Compound, Case, Functional, Remark, Result
cubic gallium monophosphide, "point defect Mo(Ga), total magnetization (μB): 1 for q = 0, 0 for q = -1", HISS, such values missed their lab check, emission width at 0 K (electron capture at charge 0) 0.12 eV; emission width at 0 K (hole capture at charge -1) 0.12 eV
ruthenium substituting for cobalt at the coincidence interface between Si-terminated CoSi2(111) and Si-terminated 3C-SiC(111), "one solute per 1.10 nm² of interface, lattice-matched at 9:13 surface cells with a 13.9° twist, mismatch strain of 1.5% and 1.5% taken up by SiC", PBEsol, "the same calculation in r2SCAN missed its lab check; an idealized interface, with no sites tried inside the SiC", Rice-Wang change in the work of separation per solute atom (negative if embrittling) (solute on the CoSi2 fracture surface) 0.22 eV